DFT (r2SCAN) run on RbLuP2O7 (space group P21/c, No. 14) finished: m_e* = 0.52 m_0
r2SCAN+U run on SrMn4O8 (space group C2/m) finished: m_e* = 1.80 m_0
r2SCAN+rVV10 run on C12H6N4O2S (space group P-1) finished: m_e* = 2.90 m_0
DFT (r2SCAN) run on Cs2ZnF4 (space group I4/mmm, No. 139) finished: m_e* = 0.47 m_0
r2SCAN+rVV10 run on C12H18N4 (space group P21/c, No. 14) finished: m_e* = 5.20 m_0
DFT (r2SCAN) run on MgPaF6 (space group I4/m, No. 87) finished: m_e* = 26.00 m_0
r2SCAN+rVV10 run on Y2InCl7 (space group Pnma, No. 62) finished: m_e* = 1.70 m_0
r2SCAN+rVV10 run on In2Se5 (space group C2/m, No. 12) finished: m_e* = 0.24 m_0
DFT (r2SCAN) run on CsRbGeO2S (space group C2/m) finished: m_e* = 0.42 m_0
r2SCAN+rVV10 run on RbAuP (space group Cmce, No. 64) finished: m_e* = 0.56 m_0
DFT (r2SCAN) run on InAlN2 (space group I-42d, No. 122) finished: m_e* = 0.21 m_0
DFT (r2SCAN) run on Ca2BeN2 (space group I4/mmm, No. 139) finished: m_e* = 0.36 m_0
DFT (r2SCAN) run on K4Ca(CN2)3 (space group Im-3m, No. 229) finished: m_e* = 0.99 m_0
DFT (r2SCAN) run on hexagonal perovskite rubidium magnesium hydride finished: m_e* = 0.41 m_0
r2SCAN+rVV10 run on Rb3PbSn2Cl9 (space group P-3m1) finished: m_e* = 0.37 m_0
r2SCAN+U+rVV10 run on V2O3(OH)2 (space group C2/m) finished: m_e* = 4.00 m_0
r2SCAN+rVV10 run on C6H6CdN4 (space group P-1, No. 2) finished: m_e* = 8.60 m_0
r2SCAN+U run on magnesium ferrite (space group Cmcm, No. 63) finished: m_e* = 2.80 m_0
r2SCAN+U run on RbPb2CeBr8 (space group P2/m, No. 10) finished: m_e* = 20.00 m_0
r2SCAN+rVV10 run on KTaOI4 (space group C2, No. 5) finished: m_e* = 1.40 m_0
r2SCAN+rVV10 run on defect chalcopyrite CdIn2Se4 (space group I-4) finished: m_e* = 0.15 m_0; vs expt.: CdIn2Se4 (phase not stated): electron mass 0.15 m_e (approximate, nearly independent of composition across the CdIn2Se4-CdIn2Te4 alloys, thermoelectric power)
r2SCAN+U+rVV10 run on K3Mo2Br9 (space group P63/m, No. 176) finished: m_e* = 2.70 m_0
DFT (r2SCAN) run on RbUSbO6 (space group Imma, No. 74) finished: m_e* = 30.00 m_0
DFT (r2SCAN) run on AgAlMo2O8 (space group C2/c, No. 15) finished: m_e* = 3.60 m_0